First-principles data

Crystal  Space group  Functional  Remark  Result
AlB2  P6/mmm  DFT-PBEsol  -  density of states N(E) averaged over approximately E_F ± 0.2 eV 0.125 states/eV per atom
Ga3AlN2P2  Cm  DFT (LDA)  doubtful: the gap is so narrow that the bands may be inverted  average electron effective mass 0.12 m0